With vdW-DF-cx, we obtain for MgSn2 [R32] (on the lattice of MgIn2) (remark: doubtful) a near-Fermi-level density of states (DOS, window half-width ≈ 0.2 eV) of 0.473 states/eV per atom.
Calculations on Na₅Li₃O₄ [No. 215] with mBJ (remark: doubtful) yield a directionally averaged hole effective mass (harmonic mean) of 2.977 m0.
Calculations on SnGe₁₂Si₃ [No. 156] ((0001) biaxial strain, ε = -3%) with r²SCAN yield a strain energy of 23.75 meV per atom and a half-trace of the in-plane stress tensor (compression negative) of -5.945 GPa.
With rVV10, we obtain for VMoNbS₆ [No. 8] (ε_biax = +2% in the (001) plane, all other strains zero) a near-Fermi-level density of states (DOS, window half-width ≈ 0.2 eV) of 0.511 states/eV per atom, a strain energy of 10.66 meV per atom and a half-trace of the in-plane stress tensor (compression negative) of 4.212 GPa.
Calculations on LiNbO3-type ZnSnO₃ ((112̄0) biaxial strain, ε = +2%) with GGA-PBEsol yield a lowest optical-branch frequency at the BZ center (negative for an imaginary mode) of 99.94 cm-1.
With GGA-PBEsol, we obtain for SrMgO₂ [No. 123] a lowest optical-branch frequency at the BZ center (negative for an imaginary mode) of -228.0 cm-1.
Calculations on YRuIrSi₂ [No. 119] with PET-OMat-S (machine-learned potential) yield a bulk modulus B of 163 GPa.
Calculations on RbK₂I₃ [No. 164] with HSE yield a volume per atom of 47.6 Å³ per atom.
Calculations on Sr2IrNi2 [Immm] with r²SCAN yield a near-Fermi-level density of states (DOS, window half-width ≈ 0.2 eV) of 0.618 states/eV per atom, a directionally averaged bare plasma frequency of 3.538 eV and an orientation-averaged ρλ product of 18.80 10⁻¹⁶ Ω m².
Calculations on BaMgAu₂In₂ [No. 164] with PET-MAD-S 1.6 (machine-learned potential) (remark: without LO-TO splitting) yield a highest Γ-point phonon frequency of 191 cm-1.
With r2SCAN-L, we obtain for ZrGe₂ [No. 180] a near-Fermi-level density of states (DOS, window half-width ≈ 0.2 eV) of 0.426 states/eV per atom.
Calculations on As₂Se₃ [No. 12] (uniaxially strained by -1.5% along [010]) with PBE0 yield a calculated energy gap of 1.64 eV. As measured, unstrained As2Se3 (amorphous) has an optical gap of 1.76 eV (300 K, liquid quenched).
With MACE-MPA-0 (machine-learned potential), we obtain for Ca₂Hf₃O₈ [No. 12] (sheared by +0.75% between the [100] and [010] axes) a strain energy of 0.077 meV per atom and a shear stress τ of 0.229 GPa.
With PBEsol+DMFT, we obtain for PtPd₃ [No. 65] a largest screened d-shell local moment in the paramagnetic phase of 0.094 μ_B, a maximum equal-time d-shell moment of 0.732 μ_B and a mass enhancement m*/m of 1.123.
With MS1, we obtain for SrLiZn [No. 129] a near-Fermi-level density of states (DOS, window half-width ≈ 0.2 eV) of 0.782 states/eV per atom.
With HSE06+D3, we obtain for Li₂TeIBr₅ [No. 8] (uniaxially strained by -1% along [100]) (remark: without LO-TO splitting) a highest Γ-point phonon frequency of 266 cm-1.
With r²SCAN, we obtain for MgGeO₃ ilmenite an isotropic shear modulus μ (Hill approximation) of 110.3 GPa, a VRH-averaged elastic modulus E of 277.4 GPa, an elastic stiffness coefficient c11 of 386.9 GPa, an elastic stiffness coefficient c12 of 144.8 GPa, an elastic stiffness coefficient c13 of 89.02 GPa and an elastic stiffness coefficient c33 of 318.5 GPa.
With GGA-PBEsol, we obtain for CsKBrI [R3m] a Debye temperature derived from elastic moduli of 120.2 K.
With sX-LDA, we obtain for ZrSn₂S₅Se [No. 156] (ε_biax = +1.6% in the (0001) plane, all other strains zero) a calculated energy gap of 1.38 eV.
Calculations on Mg₂In₂BrCl₅ [No. 139] with GAM yield a volume per atom of 27.0 Å³ per atom.
With r²SCAN, we obtain for MnInGaTe₄ [No. 82] (remark: not the ground state) a directionally averaged hole effective mass (harmonic mean) of 0.263 m0, an isotropic shear modulus μ (Hill approximation) of 15.85 GPa, a VRH-averaged elastic modulus E of 40.14 GPa, an elastic stiffness coefficient c11 of 42.07 GPa, an elastic stiffness coefficient c12 of 23.24 GPa and an elastic stiffness coefficient c13 of 21.17 GPa.
With GGA-PBEsol, we obtain for Cu3Ag3Al2 [P-62m] a volume per atom of 14.3 Å³ per atom.
Calculations on Cs₃TlF₄ [No. 160] with GGA-PBEsol yield a lowest optical-branch frequency at the BZ center (negative for an imaginary mode) of 35.59 cm-1, a mean electronic dielectric constant ε∞ of 2.720, a static refractive index n(0) averaged over directions of 1.649 and a birefringence n∥ − n⊥ relative to the optic axis of 0.011.
Calculations on BaAgIn₂Ge [No. 44] with GGA-PBEsol yield a calculated energy gap of 0.00 eV.